Calculations on Ge25Sb25Se50 glass with r2SCAN+rVV10 (remark: a learned potential made the glass; its conductivities tend to be high) yield an amorphous limit of thermal conductivity (Cahill–Pohl) at 300 K of 0.31 W/mK, a high-temperature k_min from the Cahill model of 0.32 W/mK, a vL of 2.56 km/s and a transverse speed of sound of 1.41 km/s.
With r2SCAN+rVV10, we obtain for Si0.58Al0.33Sr0.09O1.12N0.42 glass (remark: a learned potential made the glass) an amorphous limit of thermal conductivity (Cahill–Pohl) at 300 K of 1.3 W/mK, a high-temperature k_min from the Cahill model of 1.6 W/mK, a vL of 6.99 km/s and a transverse speed of sound of 3.99 km/s.
With r2SCAN+rVV10, we obtain for amorphous Hf82Si13Y5 oxide (remark: a learned potential made the glass) an amorphous limit of thermal conductivity (Cahill–Pohl) at 300 K of 0.91 W/mK, a high-temperature k_min from the Cahill model of 1.0 W/mK, a vL of 4.71 km/s and a transverse speed of sound of 2.49 km/s.
With r2SCAN+rVV10, we obtain for Se33Te25Ga24Sb18 glass (remark: a learned potential made the glass; its conductivities tend to be high) an amorphous limit of thermal conductivity (Cahill–Pohl) at 300 K of 0.30 W/mK, a high-temperature k_min from the Cahill model of 0.30 W/mK, a vL of 2.54 km/s and a transverse speed of sound of 1.41 km/s.
With r2SCAN+rVV10, we obtain for Si0.29C0.34N0.18H0.19 glass (ρ = 2.584 g/cm³) (remark: a learned potential made the glass) an amorphous limit of thermal conductivity (Cahill–Pohl) at 300 K of 1.7 W/mK, a high-temperature k_min from the Cahill model of 2.7 W/mK, a vL of 10.1 km/s and a transverse speed of sound of 5.90 km/s.
With r2SCAN+rVV10, we obtain for amorphous In74Hf26 oxide (remark: a learned potential made the glass) an amorphous limit of thermal conductivity (Cahill–Pohl) at 300 K of 0.87 W/mK, a high-temperature k_min from the Cahill model of 0.97 W/mK, a vL of 4.81 km/s and a transverse speed of sound of 2.40 km/s.
Calculations on amorphous Ge5S48Te47 with r2SCAN+rVV10 (remark: a learned potential made the glass; its conductivities tend to be high) yield an amorphous limit of thermal conductivity (Cahill–Pohl) at 300 K of 0.27 W/mK, a high-temperature k_min from the Cahill model of 0.27 W/mK, a vL of 2.30 km/s and a transverse speed of sound of 1.24 km/s.
With r2SCAN+rVV10, we obtain for SiO1.43N0.38 glass (remark: a learned potential made the glass) an amorphous limit of thermal conductivity (Cahill–Pohl) at 300 K of 1.1 W/mK, a high-temperature k_min from the Cahill model of 1.3 W/mK, a vL of 6.47 km/s and a transverse speed of sound of 3.90 km/s.